Simulation summary

| Crystal | Symmetry | Case | Method | Film thickness t between the outermost non-hydrogen atom centers [Å] | d_min (non-H atoms only) [Å] |
|---|---|---|---|---|---|
| hexagonal diamond Si | P63/mmc | (11-20) surface, 9.6 Å film, hydrogen-capped | PBEsol | 7.620 | 2.343 |
| ordered Sn₀.₅Ge₀.₅ | R3̄m | (112̄0) slab, 6.6 Å thick hydrogen-passivated film | PBE | 4.597 | 2.505 |
| hexagonal diamond Sn | P63/mmc | (0001) surface, 3.9 Å film, hydrogen-capped | PBE | 0.834 | 2.832 |
| zinc-blende Si₀.₅Ge₀.₅ | - | (110) slab, 7.9 Å thick hydrogen-passivated film | PBE | 5.870 | 2.405 |
| diamond-cubic Ge | Fd3̄m | (110) slab, 18.3 Å thick hydrogen-passivated film | PBE | 16.20 | 2.470 |
| wurtzite SiC | - | (112̄0) slab, 4.6 Å thick hydrogen-passivated film | PBE | 3.054 | 1.876 |